Q: What does vdW-DF3-opt1 give for Nb₈Ir (Fmmm) (remark: doubtful: it includes the strain energy of another functional's geometry)?
A: The formation energy is -0.19 eV atom⁻¹.

Task: estimate the DFT (PBEsol) result for Hf₃Pd₅ (P4/mmm).
Answer: formation energy -0.79 eV atom⁻¹

Q: What does N12 give for Sc₆Zn₂Cd₃Si (Amm2) (remark: doubtful: it includes the strain energy of another functional's geometry)?
A: The formation energy is -0.35 eV atom⁻¹.

Task: estimate the DFT (PBEsol) result for MgRuGa2 (P21/c).
Answer: formation energy -0.34 eV atom⁻¹

Q: What does r2SCAN+rVV10 give for SrO₂ (strontium peroxide) (Immm)?
A: The formation energy is -2.14 eV atom⁻¹.
Experiment gives SrO2 (I4/mmm) a formation enthalpy of -153.6 kcal/mol, or -2.22 eV/atom (298 K).

Q: What does DFT-LDA give for TaTiVSnS₈ (P2/m)?
A: The formation energy is -0.99 eV atom⁻¹.

Task: estimate the PET-OMAD-S+D3(BJ) (machine-learned potential) result for ScBiTe₃ (R3m).
Answer: formation energy -0.70 eV atom⁻¹

Q: What does TM give for Cr₄Fe (C2/m) (remark: doubtful: it includes the strain energy of another functional's geometry)?
A: The formation energy is 0.09 eV atom⁻¹.

Q: What does HSE06 hybrid DFT give for TiV₂ (P6₃/mmc) (remark: doubtful: it includes the strain energy of another functional's geometry)?
A: The formation energy is 0.10 eV atom⁻¹.

Task: estimate the HSE06 hybrid DFT result for KZnSb (P6₃/mmc).
Answer: formation energy -0.48 eV atom⁻¹

Task: estimate the rev-vdW-DF2 result for TiSn₂TaS₈ (P2/m).
Answer: formation energy -0.86 eV atom⁻¹

Task: estimate the WC result for Ta₃W₄Mo₂ (P3̄m1) (remark: doubtful: it includes the strain energy of another functional's geometry).
Answer: formation energy -0.08 eV atom⁻¹

Q: What does PET-OMat-S (machine-learned potential) give for Sc₃SeS₂ (Immm)?
A: The formation energy is -1.77 eV atom⁻¹.

Q: What does rVV10 give for AgAl₅Se₈ (P4̄2m) (remark: doubtful: it includes the strain energy of another functional's geometry)?
A: The formation energy is -0.75 eV atom⁻¹.

Task: estimate the r2SCAN+SOC result for Ti2Ta2NbRu5 (P4/mmm).
Answer: formation energy -0.56 eV atom⁻¹

Q: What does r2SCAN meta-GGA give for Ti₂Ni (Cmcm)?
A: The formation energy is -0.29 eV atom⁻¹.
In the lab, Ti2Ni (Fd-3m) shows a formation enthalpy of -20 kcal/mol, or -0.289 eV/atom (298 K).

Task: estimate the HSE06 hybrid DFT result for La₃CrAlS₇ (P6₃) (remark: doubtful: it includes the strain energy of another functional's geometry).
Answer: formation energy -1.97 eV atom⁻¹

Task: estimate the MACE-MPA-0 (machine-learned potential) result for LaPt₃Al₂ (Cmcm).
Answer: formation energy -1.09 eV atom⁻¹

Task: estimate the LAK result for ordered Ge₀.₇₅Si₀.₂₅ (P2₁/m) (remark: doubtful: it includes the strain energy of another functional's geometry).
Answer: formation energy 0.05 eV atom⁻¹

Task: estimate the SCAN+rVV10 result for Mg₄In₂N (I4₁/amd) (remark: doubtful: it includes the strain energy of another functional's geometry).
Answer: formation energy -0.49 eV atom⁻¹

Task: estimate the r2SCAN meta-GGA result for Ti3Ni3GeSi2 (P-62m).
Answer: formation energy -0.77 eV atom⁻¹

Task: estimate the SevenNet-l3i5+D3(BJ) (machine-learned potential) result for Ca₂PbBr₆ (C2/m).
Answer: formation energy -1.90 eV atom⁻¹

Task: estimate the r2SCAN meta-GGA result for Pb₃Sn₂SeTe₄ (Imm2).
Answer: formation energy -0.43 eV atom⁻¹

Task: estimate the MACE-MPA-0 (machine-learned potential) result for Si4CSnGe2 (Cm).
Answer: formation energy 0.28 eV atom⁻¹